Computed values

formula, symmetry, theory, DOS within ~0.4 eV of EF [states/eV per atom]
intermetallic TaWMo3, I4mm, LDA, 0.459